{"compound": "CuLiP6Si4", "space_group": "Cm, no. 8", "method": "TM", "average volume per atom [A^3/atom]": 18.0}
{"compound": "BaCuAgSnS3Se", "space_group": "P1", "method": "r2SCAN", "average volume per atom [A^3/atom]": 25.5}
{"compound": "AuIr4Ni", "space_group": "P4/mmm, no. 123", "method": "r2SCAN", "average volume per atom [A^3/atom]": 14.2}
{"compound": "CsLiTe2Zn", "space_group": "I-4m2, no. 119", "method": "PBEsol", "average volume per atom [A^3/atom]": 30.1}
{"compound": "GeTe4Zn2", "space_group": "I-42m, no. 121", "method": "r2SCAN", "average volume per atom [A^3/atom]": 31.0}
{"compound": "Co8Pd", "space_group": "I4/mmm, no. 139", "system": "(001) biaxial strain, ε = +2%", "method": "r2SCAN+rVV10", "average volume per atom [A^3/atom]": 11.4}
{"compound": "BaPtSiSr", "space_group": "R3m, no. 160", "method": "PBEsol", "average volume per atom [A^3/atom]": 33.4}
{"compound": "BaBiO6P", "space_group": "P312, no. 149", "method": "PBEsol", "average volume per atom [A^3/atom]": 14.5}
{"compound": "C2YZr", "space_group": "P4/mmm, no. 123", "method": "PBEsol", "average volume per atom [A^3/atom]": 14.1}
{"compound": "Al3As6BGaIn", "space_group": "Cm, no. 8", "method": "r2SCANh+SOC", "average volume per atom [A^3/atom]": 22.0}
{"compound": "InLaLi2O4", "space_group": "I-42m, no. 121", "method": "MACE-MPA-0 (machine-learned potential)", "average volume per atom [A^3/atom]": 12.9}
{"compound": "Ag6AlGa3Sr2", "space_group": "P-6m2, no. 187", "method": "HSE06", "average volume per atom [A^3/atom]": 21.2}
{"compound": "Zr3PtAl3Ge2", "space_group": "P-62m", "method": "PET-OMat-S (machine-learned potential)", "average volume per atom [A^3/atom]": 17.8}
{"compound": "RhAu2Zn3", "space_group": "P4/mmm", "method": "PBEsol", "average volume per atom [A^3/atom]": 14.6}
{"compound": "CaLaRhPt", "space_group": "Amm2", "method": "MACE-MPA-0 (machine-learned potential)", "average volume per atom [A^3/atom]": 23.7}
{"compound": "Cd2HgTe4Zn", "space_group": "P3m1, no. 156", "method": "r2SCAN", "average volume per atom [A^3/atom]": 33.6}
{"compound": "AgCuAl2Se4", "space_group": "I-42m", "method": "HSE06", "average volume per atom [A^3/atom]": 23.2}
{"compound": "D022 Al3Nb", "method": "PET-OMAD-S (machine-learned potential)", "average volume per atom [A^3/atom]": 15.7}
{"compound": "Fe2LaSi", "space_group": "R-3m, no. 166", "method": "HSE06", "remark": "doubtful", "average volume per atom [A^3/atom]": 19.9}
{"compound": "GaRu2Y2", "space_group": "Immm, no. 71", "method": "HSE06", "average volume per atom [A^3/atom]": 19.9}
{"compound": "P3Y2Zr", "space_group": "I4/mmm, no. 139", "method": "PET-OMAD-S (machine-learned potential)", "average volume per atom [A^3/atom]": 20.4}
{"compound": "InLu2O6Sn3", "space_group": "C2/m, no. 12", "method": "N12", "average volume per atom [A^3/atom]": 16.2}
{"compound": "As4BaNa4Sr3", "space_group": "P-43m, no. 215", "method": "CAM-B3LYP", "average volume per atom [A^3/atom]": 32.0}
{"compound": "AlNb5", "space_group": "Cmmm, no. 65", "method": "TM", "average volume per atom [A^3/atom]": 17.5}